Simulation summary

r2SCAN+rVV10 gives TiAl4 (C2/m) (remark: doubtful: it includes the strain energy of another functional's geometry) a formation energy of -0.20 eV per atom.
MACE-MPA-0 (machine-learned potential) gives CoAgAl2 (P4mm) a formation energy of -0.12 eV per atom.
DFT-PBEsol gives a (110)-oriented surface of Ca2ZnN2 (I4/mmm) (10.0 Å thick) an electron affinity of 2.64 eV.
WC gives a (010)-oriented film of PdIn2 (film thickness ca. 7 Å, Miller indices {100} referred to the underlying tetragonal lattice) a work function of 4.24 eV.
HSE03 predicts that WZ aluminium arsenide has a theoretical widest gap near the Fermi level of 2.326 eV and a theoretical gap between filled and empty levels of 2.326 eV. Measurements on AlAs (cubic, F-43m) find a band gap of 2.16 eV (indirect).
DFT-PBE gives NbWS4 (Cm) a density of states within about 0.2 eV of the Fermi level of 0.454 states/eV per atom.
DFT (LDA) predicts that a (0001)-oriented surface of corundum-type dirhodium trioxide (7.0 Å thick) has a theoretical band gap of 0.24 eV. Experimentally, bulk Rh2O3 (I, R-3c) has a band gap of 1.4 eV.
DFT-PBE gives F substituting for O (3-fold site) in monoclinic HfO2 (P21/c) (1 in 16) a theoretical widest gap near the Fermi level of 4.088 eV and a theoretical gap between filled and empty levels of 0.000 eV. Experiment gives undoped HfO2 (monoclinic, P21/c) a band gap of 5.7 eV.
MACE-MPA-0 (machine-learned potential) gives the neutral point defect V_S (site 4 of 4) in Mo3ReS8 (Imm2) (24-atom supercell, elemental reference states) (remark: doubtful: it includes the strain energy of another functional's geometry) a formation energy of 1.79 eV.
rev-vdW-DF2 predicts that the neutral point defect Hf_Ta in HfTaSe4 (P-3m1) (supercell size: 24 atoms) has a density of states within about 0.4 eV of the Fermi level of 0.335 states/eV per atom.
DFT-PBEsol gives a (10-10)-oriented surface of 1T-nickel ditelluride (10.0 Å thick) a mean distance to the nearest neighbour of 2.501 Å, a distance between the film's outermost nuclei of 8.626 Å and a shortest distance between two atoms of 2.497 Å.
DFT-PBEsol predicts that PbSn3O8 (Cmmm) has a lattice constant a of 6.815 Å, a lattice constant b of 6.835 Å, a lattice constant c of 6.531 Å, a density of 7.547 g/cm³, a mean distance to the nearest neighbour of 2.078 Å and a mean distance from Sn to its 6 nearest neighbours of 2.076 Å.